Simulation summary

| crystal | symmetry | system | method | result |
|---|---|---|---|---|
| cubic gallium antimonide | - | - | r2SCAN+rVV10 | elongation of the equilibrium shape 1; flatness of the equilibrium shape 1; mean surface energy of the equilibrium shape 0.715 J/m²; formation energy of a 5 nm particle -0.047 eV per atom; sphericity of the equilibrium shape 0.95 |
| Ca3GeBr2 | No. 12 | - | HSE06 | theoretical band gap 0.92 eV |
| Cu2NiMn3O8 (copper nickel manganese oxide) | No. 166 | (0001)-oriented surface | r2SCAN | adsorption energy of H by r2SCAN -0.33 eV; adsorption energy of CH3 by r2SCAN 0.32 eV; adsorption energy of H less that of CH3 by r2SCAN -0.64 eV |
| Mn-Co-Al compound MnCo5Al4 | No. 166 | - | r2SCAN | shear modulus 118 GPa; Young's modulus 293 GPa |
| LaGdO2 (lanthanum gadolinium oxide) | No. 166 | - | r2SCAN | energy of formation -3.06 eV/atom |
| Ti-V-W compound TiV4W | No. 12 | (30-1)-oriented surface | r2SCAN | surface energy 2.69 J/m2 |
| CsCl-type TiRu | - | - | r2SCAN | mean energy of a set of vacancies 2.60 eV |
| Lu2ZrO5 (lutetium zirconium oxide) | No. 63 | - | r2SCAN | density 7.24 g/cm³; energy above competing phases 37 meV/atom; cohesive energy 7.36 eV/atom |